DFT results

According to PBEsol, the Rh-Ni compound Rh3Ni7 (C2/m) has a ΔHf of 0.0 eV atom⁻¹.
At the PET-OMAD-S (machine-learned potential) level, the W-Os-Ga-Sn compound W4Os8GaSn3 (I4/mmm) shows a ΔHf of 0.2 eV atom⁻¹.